Compound  Case  Functional  Remark  log10(R_Mo(110)/R_SiO2) for uptake at 150 °C
clean Mo(110) surface versus an a-SiO2 surface with 4.1 OH groups per nm²  initial uptake of tricarbonyl(trimethylenemethane)ruthenium after the inhibitor pyridine (100 Pa; a layer with a one-molecule gap in each cell wherever it stays), partial pressure of the precursor: 10 Pa  transition-state theory on rev-vdW-DF2//r²SCAN+rVV10 (no better than guessing on published processes)  this method missed its lab check on sticking probabilities; first steps on ideal surfaces, not a film's selectivity; one patch of a glass that a learned potential made; the reference surface relaxed to a lower form; the slab has a lower form; this approach missed its lab check on selectivity; uptake on Mo(110) is rough  -4.5